Calculations on CaZn4Se4Te in Imm2 (+4.5% shear strain between [100] and [010]) with DFT (PBEsol) yield an energy relative to the unstrained cell of 1.766 meV/atom and a shear stress of 0.493 GPa.
Calculations on GaAlB2N4 in R3m ((0001) in-plane biaxial strain of +1%, no out-of-plane cell relaxation) with PET-OMAD-S (machine-learned potential) yield an energy relative to the unstrained cell of 3.002 meV/atom and a mean in-plane stress, positive in tension of 5.640 GPa.
Calculations on Cd2Zn2S3Te in R3m (-2% isotropic strain within the (0001) plane) with SG4 yield an energy relative to the unstrained cell of 6.449 meV/atom and a mean in-plane stress, positive in tension of -2.058 GPa.
Calculations on Al5PBi2Sb2 in R3m ((0001) in-plane biaxial strain of +1.6%, no out-of-plane cell relaxation) with DFT-LDA yield an energy relative to the unstrained cell of 5.617 meV/atom and a mean in-plane stress, positive in tension of 1.970 GPa.
Calculations on Hf2ZrS6 in Cm (uniaxial [100] strain of +2%) with DFT (PBEsol) yield an energy relative to the unstrained cell of 2.521 meV/atom and a uniaxial stress, positive in tension of 1.878 GPa.
With r2SCAN+D4, we obtain for Ag2CdSiS4 in Pmn21 (-0.8% biaxial strain in the (010) plane) an energy relative to the unstrained cell of 0.578 meV/atom and a mean in-plane stress, positive in tension of -0.524 GPa.
Calculations on AlInN2 in P-4m2 (uniaxial [100] strain of +3%) with r2SCAN meta-GGA yield an energy relative to the unstrained cell of 7.929 meV/atom and a uniaxial stress, positive in tension of 6.500 GPa.
With DFT-LDA, we obtain for ZrTiPt2Si2 in P-4m2 ((001) in-plane biaxial strain of -4.5%, no out-of-plane cell relaxation) an energy relative to the unstrained cell of 98.98 meV/atom and a mean in-plane stress, positive in tension of -22.18 GPa.
Calculations on B3 AlSb (under uniaxial strain of +2% in the [110] direction, other dimensions fixed) with PBEsol+D3(BJ) yield an energy relative to the unstrained cell of 3.660 meV/atom and a uniaxial stress, positive in tension of 1.981 GPa.
With DFT-LDA, we obtain for LaInTe2 in R3m (under uniaxial strain of +2% in the [11-20] direction, other dimensions fixed) an energy relative to the unstrained cell of 1.855 meV/atom and a uniaxial stress, positive in tension of 0.892 GPa.
Calculations on Mg3ZnO4 in Pmmm (+1.2% isotropic strain within the (001) plane) with DFT (PBEsol) yield an energy relative to the unstrained cell of 2.817 meV/atom and a mean in-plane stress, positive in tension of 4.220 GPa.
With r2SCAN meta-GGA, we obtain for InGa3AsBi3 in Amm2 (+0.5% isotropic strain within the (001) plane) an energy relative to the unstrained cell of 0.302 meV/atom and a mean in-plane stress, positive in tension of 0.301 GPa.
With PBE0, we obtain for B2 KH (-2.4% isotropic strain within the (001) plane) an energy relative to the unstrained cell of 3.878 meV/atom and a mean in-plane stress, positive in tension of -1.400 GPa.
With PET-OMat-S+D3(BJ) (machine-learned potential), we obtain for Ba3PtO4 in I4/mmm (+0.5% isotropic strain within the (001) plane) an energy relative to the unstrained cell of 0.841 meV/atom and a mean in-plane stress, positive in tension of 1.446 GPa.
Calculations on MgCdGe2P3As in P1 (uniaxial [010] strain of +4.5%) with DFT (PBEsol) yield an energy relative to the unstrained cell of 9.290 meV/atom and a uniaxial stress, positive in tension of 3.047 GPa.
Calculations on L10 VPt (+1.5% isotropic strain within the (100) plane) with MEAM (force field) yield an energy relative to the unstrained cell of 11.72 meV/atom and a mean in-plane stress, positive in tension of 7.849 GPa.
Calculations on Ga2AlAs3 in I-4m2 (+2% biaxial strain in the (001) plane) with GFN1-xTB (tight binding) yield an energy relative to the unstrained cell of 4.288 meV/atom and a mean in-plane stress, positive in tension of 1.383 GPa.
With DFT (PBEsol), we obtain for hexagonal GaN (+2% isotropic strain within the (11-20) plane) an energy relative to the unstrained cell of 10.79 meV/atom and a mean in-plane stress, positive in tension of 7.482 GPa.
Calculations on CsRbHOCl in P1 (-0.75% isotropic strain within the (001) plane) with r2SCAN meta-GGA yield an energy relative to the unstrained cell of 0.348 meV/atom and a mean in-plane stress, positive in tension of -0.268 GPa.
With PET-OMAD-S (machine-learned potential), we obtain for wurtzite InSb in P63mc (-1.5% biaxial strain in the (0001) plane) an energy relative to the unstrained cell of 4.004 meV/atom and a mean in-plane stress, positive in tension of -1.256 GPa.
Calculations on TaNbCo2Si2 in P-4m2 (-0.75% isotropic strain within the (001) plane) with r2SCAN meta-GGA yield an energy relative to the unstrained cell of 2.156 meV/atom and a mean in-plane stress, positive in tension of -3.183 GPa.
Calculations on Sc2AlF9 in P-3m1 (-0.8% isotropic strain within the (0001) plane) with r2SCAN+D3(BJ)-ATM yield an energy relative to the unstrained cell of 0.694 meV/atom and a mean in-plane stress, positive in tension of -0.952 GPa.
With rev-vdW-DF2, we obtain for 3R-MoS2 in R3m (+3% uniaxial strain along [11-20]) an energy relative to the unstrained cell of 9.272 meV/atom and a uniaxial stress, positive in tension of 5.436 GPa.
Calculations on Sc2ZnAl in P4/mmm (+2% isotropic strain within the (110) plane) with PET-OMAD-S (machine-learned potential) yield an energy relative to the unstrained cell of 7.535 meV/atom and a mean in-plane stress, positive in tension of 3.160 GPa.
Calculations on Si7C in Pmm2 (uniaxial [100] strain of -1.6%) with LAK yield an energy relative to the unstrained cell of 2.993 meV/atom and a uniaxial stress, positive in tension of -3.396 GPa.
Calculations on 1T-HfS2 in P-3m1 (+1.5% shear strain between [1-100] and [11-20]) with PET-OMAD-S+D3(BJ) (machine-learned potential) yield an energy relative to the unstrained cell of 0.801 meV/atom and a shear stress of 0.856 GPa.
With DFT (PBEsol), we obtain for chalcopyrite ZnSnN2 in I-42d (+1% isotropic strain within the (001) plane) an energy relative to the unstrained cell of 1.321 meV/atom and a mean in-plane stress, positive in tension of 1.566 GPa.
With r2SCAN+rVV10, we obtain for TiNi2 in Cmcm (under uniaxial strain of +2% in the [010] direction, other dimensions fixed) an energy relative to the unstrained cell of 3.895 meV/atom and a uniaxial stress, positive in tension of 5.094 GPa.
Calculations on lonsdaleite Ge (+1.2% isotropic strain within the (11-20) plane) with SevenNet-l3i5 (machine-learned potential) yield an energy relative to the unstrained cell of 2.139 meV/atom and a mean in-plane stress, positive in tension of 1.174 GPa.
With DFT (PBEsol), we obtain for ScInN2 in P4/nmm (+0.75% biaxial strain in the (001) plane) an energy relative to the unstrained cell of 1.267 meV/atom and a mean in-plane stress, positive in tension of 2.463 GPa.
With DFT (PBEsol), we obtain for InAl2NP2 in I-4m2 (+2.25% shear deformation between [100] and [001]) an energy relative to the unstrained cell of 1.422 meV/atom and a shear stress of 1.144 GPa.
With MACE-MPA-0 (machine-learned potential), we obtain for Ba2IrZnN in P4/mmm (uniaxial [110] strain of +2%) an energy relative to the unstrained cell of 0.597 meV/atom and a uniaxial stress, positive in tension of 0.364 GPa.